bond-breaking step Ir(CH$_2$CHCH$_2$)$_3$* → Ir(CH$_2$CHCH$_2$)$_2$(CH$_2$CCH$_2$)* + hydrogen adatom on iridium (211) with a preadsorbed NH density of 7.7 nm⁻², slab cell with a surface area of 1.82 nm² / optB88-vdW//rev-vdW-DF2 (remark: the same calculation in rev-vdW-DF2 missed its lab check on clean surfaces' barriers) / intrinsic activation energy of the surface step, from the adsorbed reactant 0.78 eV / energy of the activated complex relative to the reactant in the gas phase -0.95 eV / transition-state destabilization relative to the clean surface, both energies referenced to the gas (positive = less stable) 3.02 eV
reaction MoO2(acac)2* → MoO(acac)2* + O* on Mo(321) precovered with 1.2 acac per nm², 1.67 nm² cell, acac: acetylacetonate / RPBE//rev-vdW-DF2 (remark: the saddle has no imaginary mode on a rigid slab; the top lies below the separated reactants or products) / intrinsic activation energy of the surface step, from the adsorbed reactant -0.35 eV / energy of the activated complex relative to the reactant in the gas phase -2.58 eV